Calculated properties

Crystal	Space group	Case	Theory	Remark	Substitution energy [eV]
Al5Cu2CoRu2	P4mm, No. 99	nickel at the cobalt position, site fraction 1/4	PET-OMat-S (machine-learned potential)	-	-0.20
Hg2MgSSe2	Cmc2_1, No. 36	bismuth at the mercury position, site fraction 1/12	LDA	doubtful: it includes the strain energy of another functional's geometry	1.07
Au	-	substitutional zirconium atom, site fraction 1/27	r2SCAN	doubtful	-1.53
AlV8Nb3	P3m1, No. 156	titanium at the vanadium position (site 2 of 4), site fraction 1/24	PBEsol	-	0.28
IrO2	P42/mnm	Ru substituting for Ir, 1 in 8	LDA	doubtful: it includes the strain energy of another functional's geometry	-0.86
Rb2LaOsO6	Fm-3m	Ba substituting for La, 1 in 4	r2SCAN	doubtful	2.86
akermanite MgCa2Si2O7	-	copper at the magnesium position, site fraction 1/4	HSE06	-	4.58
Ni2AuSn	I4/mmm	As substituting for Sn, 1 in 8	PBEsol	-	0.54
Fe2AgS3	Cmce	N substituting for S (4-fold site), 1 in 12	PBEsol	doubtful: the cells may be in different spin or electronic states, so their differences needn't come from the stated change	1.25
Sr3Ga2Al2	C2/m	Zn substituting for Al, 1 in 8	r²SCAN+rVV10	-	0.19
ScGeSb3Te7	P3m1, No. 156	bromine at the tellurium position (site 6 of 7), site fraction 1/28	r²SCAN+rVV10	-	-0.20
As8Se3	R-3m, No. 166	sulfur at the selenium position (6-fold site), site fraction 1/12	r²SCAN+D3(BJ)	-	-0.12
GaZn2Hf2	P4/mbm, No. 127	mercury at the gallium position, site fraction 1/6	BEEF-vdW	-	0.90
In4CuMg	I4/mcm, No. 140	silver at the magnesium position, site fraction 1/4	r2SCAN	-	0.12
ZnS	P3m1, No. 156	tin at the sulfur position (site 8 of 8), site fraction 1/24	r2SCAN	-	4.90
AlRh2Mg	P4/mmm, No. 123	cadmium at the magnesium position, site fraction 1/8	optB88-vdW	doubtful: it includes the strain energy of another functional's geometry	0.83